DFT results

r²SCAN+rVV10 run on InGaTe5 [I-4, tetragonal] finished: calculated Kane energy parameter of the lowest vertical band-to-band transition = 1.17 eV
r²SCAN+U+rVV10 run on Cr3VO6 [R-3, rhombohedral] finished: formation energy = -2.42 eV per atom
r²SCAN run on Ti2TaWN4 [P-6m2, hexagonal] finished: calculated energy band gap = 0.00 eV
AMSET without the carriers' screening of phonons (r²SCAN's bands fitted to HSE06's, with spin-orbit coupling) run on SnGeTeS [R3m, rhombohedral], temperature: 300, bands: hse06, carriers: holes, doping: 19 finished: hole mobility at 300 K (AMSET) = 198 cm² V⁻¹ s⁻¹, hole mobility μ_h at 300 K along the second-highest-mobility axis (AMSET) = 262 cm² V⁻¹ s⁻¹, POP share of the total hole scattering rate at 300 K (pure crystal) = 66 %, polar optical phonon scattering rate of holes in the pure crystal at 300 K = 25.1 per ps, hole mobility at p = 10¹⁹ cm⁻³ and 300 K (AMSET) = 170 cm² V⁻¹ s⁻¹, p-type conductivity at p = 10¹⁹ cm⁻³ and 300 K (AMSET) = 273 S/cm
Boltzmann transport at a constant relaxation time (r²SCAN's bands fitted to HSE06's, with spin-orbit coupling) run on K4CdGa12Sb6P4 [I-43m], temperature: 300, bands: hse06, doping: 19 finished: Seebeck coefficient at 300 K and an electron concentration of 10¹⁹ cm⁻³ in the constant relaxation time approximation = -282 uV/K, conductivity effective mass m*_c for 10¹⁹ cm⁻³ n-type doping at 300 K = 0.28 m_0, Fermi surface complexity factor at an electron concentration of 10¹⁹ cm⁻³ and 300 K = 5.6, doping-optimized n-type power factor at 300 K for a 10 fs scattering time = 11.0 μW/(cm K²), n-type PF_max (best axis, 300 K, τ = 10 fs) = 11.0 μW/(cm K²), ratio of the maximum n-type power factor along the best axis to the worst-axis power factor at the same carrier concentration and 300 K = 1.0
r²SCAN run on PbMoO4 [I4_1/amd, tetragonal] finished: density = 5.93 g/cm^3, formation energy with respect to competing phases = 43 meV atom⁻¹, cohesion energy = 5.23 eV per atom [measured: PbMoO4 (tetragonal 4/m, I41/a): density 6.95 g/cm³ (single crystal)]
r²SCAN+DMFT at 600 K with no U on the anions and a fixed double counting run on LiMn3AsTe3 [R3m], double counting: fixed, bands: r2scan, kelvin: 600, wavelength: 5000 finished: band gap in the paramagnetic state (DMFT optics) = 0.0 eV, DMFT-calculated reflectivity R at λ = 5000 nm = 70 %, DMFT absorption coefficient at 5000 nm = 13.9 per μm, DMFT optical conductivity integrated up to 0.5 eV, normalized to the band-structure value = 52 %, flat-surface solar absorptivity calculated by DMFT = 63 %, visible light transmittance of a 10 nm metal film (DMFT) = 50 %
r²SCAN run on Ta5Se2 [I4/mmm, tetragonal] finished: width of the photon-energy interval showing hyperbolic behaviour = 0.00 eV, CIE 1976 a,b chroma = 10, L* value = 76, redness (a*) = -1, b* (yellowness/blueness) = 10, lowest of the three principal plasma energies = 2.19 eV
r²SCAN run on ScInTeSe [R3m] finished: mean atomic volume = 28.2 A^3/atom
r²SCAN run on ZrNb2C3 [P6_3/mmc, hexagonal] finished: relative width of the superconducting gap distribution on the Fermi surface (r2SCAN functional) = 49 %, clean-limit coherence length (r2SCAN) = 81 nm, defect-free London length λ_L with the r2SCAN functional = 62 nm, r2SCAN product λ⟨ω²⟩ of EPC constant and mean square phonon frequency = 1148 meV², logarithmic average phonon frequency ω_log in r2SCAN = 33.1 meV
r²SCAN run on ScTiN2 [C2/m] finished: ρ(300 K) for 8 nm × 8 nm wire (r2SCAN, SOC-corrected where applicable) = 29.7 micro-ohm cm, r2SCAN Drude scattering time τ of electrons at 300 K, including any SOC correction = 10.1 fs, Ziman resistivity ρ_e-ph at T = 77 K (r²SCAN plus SOC correction, if any) = 1.02 micro-ohm cm, r²SCAN intraband plasma frequency with spin-orbit coupling correction, if any = 5.11 eV, phonon-limited (1/ρ)(dρ/dT) at T = 300 K = 0.475 % per K, r2SCAN electrical resistivity anisotropy ratio (max/min, including any SOC correction) = 1.34
G0W0@PBEsol run on Lu2CO [P4/mmm, tetragonal], start: PBEsol finished: electron lifetime at 2 eV (G0W0 on PBEsol) = 9.6 fs, electron λ_inel (2 eV, G₀W₀ on PBEsol) = 7.0 nm, τ_h at 2 eV (G₀W₀, PBEsol starting point) = 5.6 fs, hot-hole inelastic scattering length at 2 eV by G0W0 starting from PBEsol = 2.5 nm, electron λ_inel (5 eV, G₀W₀ on PBEsol) = 1.4 nm
r²SCAN run on AgPtAl2O4 [P2/m] finished: rigidity modulus = 92 GPa, elastic modulus = 238 GPa
r²SCAN run on Y5Ge13 [Cmme, orthorhombic], wavelength: 633, thickness: 10 finished: b* (yellowness/blueness) = 3, CIE 1976 a,b chroma = 3, solar absorptivity of a planar surface = 37 %, visible light transmission (VLT) at 10 nm film thickness = 23 %, width of the photon-energy interval showing hyperbolic behaviour = 0.00 eV, variation of reflectance R with polarisation at 633 nm = 22 points
r²SCAN run on (01-12)-oriented Be2GaF7 surface [R-3, rhombohedral] finished: ionization potential = 10.20 eV
r²SCAN run on (0001)-oriented TiRe4N3 surface [P-6m2, hexagonal] finished: surface energy γ = 1.49 J/m²
HSE06, on the structure from r²SCAN+rVV10 run on InTeSe [P21/c] finished: ion-clamped dielectric constant from the HSE06 hybrid functional = 11.56
r²SCAN run on AgScSe2 [P-3m1], temperature: 300, carriers: holes, doping: 19 finished: peak p-type ZT at 300 K with an assumed lattice thermal conductivity = 0.17
r²SCAN run on Ti5Sn2H8 [Cmmm, orthorhombic] finished: density = 5.31 g/cm^3, formation energy with respect to competing phases = 47 meV atom⁻¹, cohesion energy = 3.67 eV per atom, DOS at E_F = 0.37 per eV per atom
r²SCAN run on Lu2TlC [R-3m, rhombohedral] finished: mean atomic volume = 20.9 A^3/atom
r²SCAN run on SrHf(BO3)2 [R-3, rhombohedral] finished: mean atomic volume = 12.1 A^3/atom
HSE run on AgCuTh2N2S2 [P-4m2, tetragonal] (remark: without LO-TO splitting) finished: highest phonon wavenumber at q = 0 (without LO–TO splitting) = 582 cm-1
r²SCAN run on LuScPd4SnGe [P4/mmm] finished: K_0 = 134 GPa
HSE run on Sr2SiB2O7 [P-42_1m, tetragonal] finished: calculated direct gap E_g^dir = 7.10 eV
r²SCAN run on (11-23)-oriented Ca2Rh3In surface [R-3m, rhombohedral] finished: surface energy γ = 1.25 J/m²
r²SCAN+rVV10 run on (02-21)-oriented ordered CoSb2.25As0.75 surface [R3, rhombohedral], spin polarisation off finished: surface energy γ = 1.13 J/m²
r²SCAN run on SrCa2LaIr [Cmcm] finished: width of the photon-energy interval showing hyperbolic behaviour = 0.00 eV, CIE 1976 a,b chroma = 10, L* value = 76, redness (a*) = 5, b* (yellowness/blueness) = 9, lowest of the three principal plasma energies = 2.42 eV
Boltzmann equation in r²SCAN run on CuAuInAlTe4 [I-4], temperature: 300 finished: average lattice thermal conductivity at 300 K from the Boltzmann transport equation with r2SCAN = 0.65 W/mK, minimum over directions of the lattice thermal conductivity κ_l at 300 K from r2SCAN Boltzmann transport = 0.51 W/mK, max-to-min anisotropy ratio of the phonon thermal conductivity at 300 K from r²SCAN BTE calculations = 1.41, r2SCAN Boltzmann-equation mean phonon linewidth relative to frequency at 300 K = 5.42 %, r2SCAN BTE coherent share of κ_lat at 300 K = 14.40 %
r²SCAN run on MnIr3Al2 [P-3m1, trigonal] finished: formation energy = -0.87 eV per atom
HSE run on Zn2GaPN4 [I-42m] finished: formation energy = -0.47 eV per atom
r²SCAN run on tetragonal SrBi2Ta2O9 finished: formation energy = -2.58 eV per atom
r²SCAN+rVV10 run on K2OsO4 [Amm2, orthorhombic] finished: maximum on-site magnetic moment = 0.67 μB, volume magnetization μ_0M = 0.00 T, magnetic energy difference ΔE = E_other − E_FM (lowest-energy other order) = -63 meV per magnetic atom